DFT results

We ran r²SCAN on Mg4IrCu3 (P4/mmm) and found that its bulk modulus is 93 GPa.